crystal & symmetry & system & functional & remark & result \\
\hline
substitutional defect Ag_Mo in an unsupported 2H-MoSe$_{2}$ sheet one monolayer thick & - & - & dielectric-dependent range-separated hybrid r²SCAN & the defect holds the carrier little better than the perfect sheet does; such values missed their lab check & (-1/-2) thermodynamic transition level above the valence band edge 2.44 eV; (-1/-2) thermodynamic transition level below the conduction band edge 0.00 eV; (-1/-2) transition level referenced to vacuum -3.55 eV \\
Ge & - & complex formed by substitutional C and substitutional P, net spin 1 μB at charge 0 and 0 μB at charge -1 & DFT (r2SCAN) & the pair isn't bound at some charges; this method missed its lab check & (0/-1) thermodynamic transition level above the valence band edge 0.40 eV; (0/-1) thermodynamic transition level below the conduction band edge 0.05 eV \\
sapphire (Al$_{2}$O$_{3}$) & - & complex formed by a C-for-Al substitution and a missing Al atom, in its lowest form at each charge & DD-r²SCAN & not checked against measurements & (-1/-2) thermodynamic transition level above the valence band edge 2.77 eV; dε(-1/-2)/dP, referenced to the VBM 4 meV/GPa; d[E$_{C}$ − ε(-1/-2)]/dP 46 meV/GPa \\
AsGa & - & complex formed by a C-for-As substitution and a missing As atom, net spin 1 μB at charge +1 and 0 μB at charge 0 & DFT (r2SCAN) & one charge is never the lowest (negative U); one charge would lose its carrier to a band; this method missed its lab check & (+1/0) thermodynamic transition level above the valence band edge -0.12 eV; (+1/0) thermodynamic transition level below the conduction band edge 1.08 eV \\
monoclinic HfO$_{2}$ & - & complex formed by a C-for-O substitution and a Sn-for-Hf substitution, on the O site with 3 Hf neighbours at a mean 2.08 Å, net spin 1 μB at charge +3 and 0 μB at charge +2 & DD-r²SCAN & it has rearranged away from the named sites; one charge is never the lowest (negative U) & (+3/+2) thermodynamic transition level above the valence band edge 2.60 eV; (+3/+2) thermodynamic transition level below the conduction band edge 3.98 eV \\
3R-MoS$_{2}$ & - & Bi-for-Mo substitution & G₀W₀@r²SCAN + r²SCAN+rVV10 relaxation energies & spin-orbit coupling matters here, and is left out; a charge may not be stable; not converged with the cell's size; not checked against measurements & (-1/-2) thermodynamic transition level above the valence band edge 1.13 eV \\
SeZn & - & interstitial Se, in its lowest form at each charge & DFT (r2SCAN) & not checked against measurements & (+1/0) thermodynamic transition level above the valence band edge 0.14 eV; dε(+1/0)/dP, referenced to the VBM -23 meV/GPa; d[E$_{C}$ − ε(+1/0)]/dP 88 meV/GPa \\
wurtzite GaN & P63mc & Li on Ga's site next to Mg on Ga's site, net spin 1 μB at charge 0 and 2 μB at charge -1, in a metastable form at charge -1 & HISS & this method missed its lab check & (0/-1) thermodynamic transition level above the valence band edge 3.21 eV; (0/-1) thermodynamic transition level below the conduction band edge 0.84 eV \\